DFT results

DD-RSH-CAM predicts that phosphorus substituting for zinc in ordered Mg₀.₂₅Zn₀.₇₅Se (P4̄3m, No. 215) (ordered alloy) has a nearest-neighbour P–Se distance, charge state 0 of 2.41 Å, a P displacement from the ideal lattice site, charge state 0 of 0.63 Å, a nearest-neighbour P–Se distance, charge state -1 of 2.43 Å, a P displacement from the ideal lattice site, charge state -1 of 0.86 Å, a nearest-neighbour P–Se distance, charge state -2 of 2.34 Å and a P displacement from the ideal lattice site, charge state -2 of 1.66 Å.